half-Heusler IrMnSb, +2.25% biaxial strain in the (111) plane / PBEsol / density of states within about 0.2 eV of the Fermi energy 0.481 states/eV per atom / mean Fermi speed 4.061 10⁵ m/s / spin polarization around the Fermi energy 50.81 % / largest single-site spin moment (m_max) 3.263 μB / elastic strain energy 12.45 meV/atom / half-trace of the in-plane stress tensor (compression negative) 4.678 GPa
NbMo [Cmmm, orthorhombic] / WC / density of states within about 0.2 eV of the Fermi energy 0.635 states/eV per atom / mean Fermi speed 7.556 10⁵ m/s
ordered Ta0.5Nb0.5Ge2 [F222, orthorhombic] / LDA / density of states within about 0.2 eV of the Fermi energy 0.355 states/eV per atom
YOs2Si2 [I4/mmm, tetragonal] / revTPSS / density of states within about 0.2 eV of the Fermi energy 0.576 states/eV per atom
Al4PSb3 [Cmmm] / PBE / density of states within about 0.2 eV of the Fermi energy 0.489 states/eV per atom
HfNb4N5 [Immm, orthorhombic], at 10 GPa / r2SCAN+rVV10 / density of states within about 0.2 eV of the Fermi energy 0.327 states/eV per atom
PdHg2Zn [Pmm2, orthorhombic] / optB88-vdW / density of states within about 0.2 eV of the Fermi energy 0.378 states/eV per atom
LiPd [P-6m2], +1.5% biaxial strain in the (10-10) plane / PBE / density of states within about 0.2 eV of the Fermi energy 0.333 states/eV per atom / mean Fermi speed 7.242 10⁵ m/s / elastic strain energy 2.403 meV/atom / half-trace of the in-plane stress tensor (compression negative) 1.908 GPa